m-HfO$_2$, W$_\text{Hf}$-v$_\text{O}$ complex, in its lowest form at each charge
functional: HSE06 hybrid DFT
remark: not checked against measurements
defect relaxation volume for q = 0: -4.1 Å^3

GaAs [F-43m], P on As's site at the intrinsic stacking fault on (111), charge 0
functional: r2SCAN (VASP)
relaxation volume Ω$_{rel}$ in the bulk-like region distant from the fault: -4.9 Å^3

C [Fd-3m], Nb on C's site, in its lowest form at each charge
functional: r2SCAN meta-GGA
V$_{rel}$ (q = -1, E$_F$ = VBM): 15.8 Å^3
Ω$_{rel}$ for q = -1 with E$_F$ at the conduction-band minimum: 15.0 Å^3
strain derivative of the defect formation energy, dE_f/dε, for biaxial tension in the (001) plane, q = -1, E$_F$ at the VBM: -794 meV/%
formation energy strain slope, uniaxial tension ∥ [110], q = -1, E$_F$ − E$_{VBM}$ = 0: -392 meV/%

zinc blende SiC, Ru$_\text{i}$ defect, in the lowest form on its migration path
functional: r2SCAN meta-GGA
remark: a rival form or path lies close; not checked against measurements
V$_{rel}$ (q = +2, E$_F$ = VBM): 13.3 Å^3
Ω$_{rel}$ for q = +2 with E$_F$ at the conduction-band minimum: 12.4 Å^3

β-Si$_3$N$_4$ [P6$_3$/m], v$_\text{Si}$ defect, in its lowest form at each charge
functional: DD-r2SCAN
remark: not checked against measurements
defect relaxation volume for q = 0: -1.5 Å^3

diamond cubic Si [Fd-3m], In$_\text{Si}$-Si$_\text{i}$ complex, in its lowest form at each charge
functional: r2SCAN meta-GGA
V$_{rel}$ (q = +1, E$_F$ = VBM): 20.8 Å^3
Ω$_{rel}$ for q = +1 with E$_F$ at the conduction-band minimum: 17.9 Å^3
strain derivative of the defect formation energy, dE_f/dε, for biaxial tension in the (001) plane, q = +1, E$_F$ at the VBM: -159 meV/%
dE_f/dε for uniaxial stress ∥ [110] (ε > 0 in tension, q = +1, E$_F$ = E$_{VBM}$, min. over orientations): -108 meV/%
maximum strain derivative of the defect formation energy over orientations, uniaxial tension along [110], charge state +1, Fermi level at the VBM: -41 meV/%

wurtzite AlN [P63mc], Mg on Al's site next to O on N's site, in its lowest form at each charge
functional: HSE06 hybrid DFT
remark: not checked against measurements
defect relaxation volume for q = 0: 3.1 Å^3
formation energy sensitivity to equibiaxial tensile strain in the (001) plane for the defect with charge 0, ∂E$_{form}$/∂ε: -82 meV/%
dE_f/dε for uniaxial stress ∥ [100] (ε > 0 in tension, q = 0, min. over orientations): -32 meV/%
strain derivative of the defect formation energy for uniaxial stress along [100] (tensile strain positive), charge state 0, maximum over defect orientations: -24 meV/%

wurtzite GaN [P63mc], interstitial N, in its lowest form at each charge
functional: HSE06 hybrid DFT
remark: not checked against measurements
defect relaxation volume for q = 0: 12.0 Å^3
formation energy sensitivity to equibiaxial tensile strain in the (001) plane for the defect with charge 0, ∂E$_{form}$/∂ε: -283 meV/%
dE_f/dε for uniaxial stress ∥ [100] (ε > 0 in tension, q = 0, min. over orientations): -128 meV/%
strain derivative of the defect formation energy for uniaxial stress along [100] (tensile strain positive), charge state 0, maximum over defect orientations: -33 meV/%

α-Al$_2$O$_3$ [R-3c], As$_\text{O}$ defect, in its lowest form at each charge
functional: HSE06 hybrid DFT
remark: not checked against measurements
defect relaxation volume for q = 0: 19.6 Å^3

indium gallium zinc oxide InGaZnO$_4$ [P2/m], Ir$_\text{Ga}$ defect, with its cations ordered, in its lowest form at each charge
functional: DD-r2SCAN
remark: not checked against measurements
V$_{rel}$ (q = +2, E$_F$ = VBM): 9.8 Å^3
Ω$_{rel}$ for q = +2 with E$_F$ at the conduction-band minimum: 17.2 Å^3
strain derivative of the defect formation energy, dE_f/dε, for biaxial tension in the (001) plane, q = +2, E$_F$ at the VBM: 31 meV/%
formation energy strain slope, uniaxial tension ∥ [100], q = +2, E$_F$ − E$_{VBM}$ = 0: -12 meV/%

monoclinic ZrO$_2$, Ga$_\text{i}$ defect, in the lowest form on its migration path
functional: r2SCAN meta-GGA
remark: a rival form or path lies close; not checked against measurements
V$_{rel}$ (q = +3, E$_F$ = VBM): 8.2 Å^3
Ω$_{rel}$ for q = +3 with E$_F$ at the conduction-band minimum: 8.5 Å^3

monoclinic Ga$_2$O$_3$, Ni$_\text{Ga}$ defect, in its lowest form at each charge
functional: r2SCAN meta-GGA
remark: not checked against measurements
V$_{rel}$ (q = -1, E$_F$ = VBM): 2.4 Å^3
Ω$_{rel}$ for q = -1 with E$_F$ at the conduction-band minimum: -4.8 Å^3